Simulation summary

[DFT-PBEsol] Cl impurity at the (10-12) symmetric tilt boundary with [1-210] tilt axis in hexagonal close-packed Ru, one impurity atom per 0.69 nm² (remark: the same calculation in r2SCAN missed its lab check): energy change on moving the solute from a substitutional site in bulk Ru to the most stable segregation site = -1.09 eV
[DFT-r2SCAN] Mn at the coincidence interface of Ru(0001) with N-terminated TiN(111), one solute atom per 1.01 nm², matched at 16:13 surface cells, rotated by 13.9°, TiN strained by 0.3% and 0.3% (remark: not checked against measurements; an idealized interface, with no sites tried inside the TiN): energy change on moving the solute from a substitutional site in bulk Ru to the most stable segregation site = -1.06 eV
[DFT-r2SCAN] Al at the coincidence interface of Ru(0001) with Al-terminated α-Al2O3(0001), most stable interstitial site, one solute atom per 0.76 nm², matched at 3:1 surface cells, rotated by 30°, Al2O3 strained by -1.6% and -1.6% (remark: not checked against measurements; an idealized interface, with no sites tried inside the Al2O3; the cell's two interfaces act on each other across the thin layer): dopant or impurity segregation energy, bulk Ru substitutional site as zero (negative if trapped) = 0.59 eV
[DFT-PBEsol] Ag at the coincidence-site-lattice interface Ru(0001)/β-Si3N4(0001), solute coverage 1 atom per 1.58 nm², 25:3 coincidence cell, 30° rotation, Si3N4 strained 2.6% and 2.6% (remark: not checked against measurements; an idealized interface, with no sites tried inside the Si3N4): energy change on moving the solute from a substitutional site in bulk Ru to the most stable segregation site = -1.48 eV
[RPBE] Co-doped Ru(0001)/bcc Ta(110) coincidence interface, area per solute 0.76 nm², surface cell ratio 6:5, relative rotation 19.5°, residual Ta strain 0.2% / -1.8% (remark: not checked against measurements; an idealized interface, with no sites tried inside the Ta): energy change on moving the solute from a substitutional site in bulk Ru to the most stable segregation site = -0.21 eV
[r2SCAN+rVV10] Co at the Ru(0001)/bilayer graphene coincidence interface, substituting on the most compressed Ru site, one solute atom per 0.82 nm², matched at 13:16 surface cells, rotated by 13.9°, graphene strained by -1% and -1% (remark: not checked against measurements; an idealized interface, with no sites tried inside the graphene): dopant or impurity segregation energy, bulk Ru substitutional site as zero (negative if trapped) = -0.38 eV
[DFT-r2SCAN] Ti at the coincidence boundary between Ru (0001) and WC-prototype TaN (0001) terminated by Ta, solute on the most compressed Ru site, one per 1.01 nm², 16:13 cell match, 13.9° rotation, TaN strain 2.2% and 2.2% (remark: not checked against measurements; an idealized interface, with no sites tried inside the TaN): dopant or impurity segregation energy, bulk Ru substitutional site as zero (negative if trapped) = 0.04 eV